Calculated properties

Rh (Fm-3m), step along [1-12] on the (110) surface, unreconstructed, one layer high; LDA on rescaled PBEsol geometries (remark: not checked against measurements; not converged with the slab's thickness or the k-mesh; not resolved from the numerical error); inverse-square step repulsion constant A (A/w² contribution to the step energy per length at separation w): 170 meV Å
Co (P6_3/mmc, #194), step along [-12-10] on the (10-10) surface, single-layer height, without reconstruction; RPBE on rescaled PBEsol geometries (remark: not checked against measurements; not resolved from the numerical error); inverse-square step repulsion constant A (A/w² contribution to the step energy per length at separation w): 62 meV Å
Ir (Fm-3m), step along [1-12] on the (110) surface, unreconstructed, one layer high; LDA on rescaled PBEsol geometries (remark: not checked against measurements; not converged with the slab's thickness or the k-mesh; not resolved from the numerical error); inverse-square step repulsion constant A (A/w² contribution to the step energy per length at separation w): 487 meV Å
Ni (Fm-3m), step along [010] on the (100) surface, unreconstructed, one layer high; LDA on rescaled PBEsol geometries (remark: not checked against measurements; not resolved from the numerical error); inverse-square step repulsion constant A (A/w² contribution to the step energy per length at separation w): 42 meV Å